Calculations on rhombohedral HgGa4P4S [R3m] with DFT-PBEsol yield a CBM effective mass of 0.10 m₀.
With r2SCAN+D3(BJ), we obtain for orthorhombic CsRb2MgBr5 [Immm] a static dielectric constant ε0 of 6.1.